Computed values

| crystal | case | method | result |
|---|---|---|---|
| gas-phase ligand exchange CoCl₂ + (CH₃)₂NNH₂ → Co(CH₃N(CH₃)NH)Cl + HCl | - | ωB97X-D3(BJ) | Co-Cl distance (reacting bond in the first reactant) 2.09 Å; Co-Cl Mayer bond order (reacting bond in the first reactant) 1.13; Hirshfeld charge on the Co in the first reactant 0.44 e; H-N distance (reacting bond in the second reactant) 1.01 Å; H-N Mayer bond order (reacting bond in the second reactant) 0.99 |
| entrance-channel complex of the gas-phase CoCl₂ + SiH(CH₃)₃ → CoHCl + SiCl(CH₃)₃ exchange reaction | S = 3/2 | ωB97X-D3(BJ) | Co-Cl distance (bond that the reaction breaks) 2.16 Å; Co-Cl Mayer bond order (bond that the reaction breaks) 0.96; Si-H distance (bond that the reaction breaks) 1.55 Å; Si-H Mayer bond order (bond that the reaction breaks) 0.63; Co-H distance (bond that the reaction forms) 1.78 Å; Co-H Mayer bond order (bond that the reaction forms) 0.32 |